Simulation summary

amorphous HfO2 film surface with an areal OH density of 6.7/nm², reaction O-[C5H10F3Si]* + Hf(NMe2)4 → O-Hf(NMe2)3* + [C5H10F3Si]NMe2 (Hf(NMe2)4 = tetrakis(dimethylamido)hafnium) at a full inhibitor layer of (dimethylamino)dimethyl(3,3,3-trifluoropropyl)silane (bound by SiMe2(C2H4CF3)(NMe2) + H* → SiC5H10F3* + C2H7N; 1.7 per nm²), less one molecule per cell,, 1.19 nm² surface unit cell, gas-phase pressure of 10 Pa by transition-state theory on r²SCAN+rVV10 (remark: not checked against measurements; an unconfirmed saddle; one patch of a glass that a learned potential made; the separated products may be too high; with estimated vibrations) => log10 of the net rate per site in s⁻¹, ignoring competing reactions (150 °C) -10.4, log10 of the net rate per site in s⁻¹, ignoring competing reactions (250 °C) -9.7, log10 of the net rate per site in s⁻¹, ignoring competing reactions (350 °C) -9.3
amorphous SiO2 with 4.1 OH per nm², reaction C6H15Si* + H2O → C6H16OSi + H* at a full inhibitor layer of butyl(dimethylamino)dimethylsilane (bound by SiMe2(nBu)(NMe2) + H* → SiC6H15* + C2H7N; 2.1 per nm²), 1.45 nm² cell, gas at 10 Pa by transition-state theory on r²SCAN+rVV10 (remark: this method missed its lab check on layers' densities and losses; a higher saddle may lie on the way; one patch of a glass that a learned potential made; the slab has a lower form) => log10 of the net rate per site in s⁻¹, ignoring competing reactions (150 °C) -11.7, log10 of the net rate per site in s⁻¹, ignoring competing reactions (250 °C) -9.4, log10 of the net rate per site in s⁻¹, ignoring competing reactions (350 °C) -7.9, log10 of the net rate per site in s⁻¹, ignoring competing reactions (450 °C) -6.8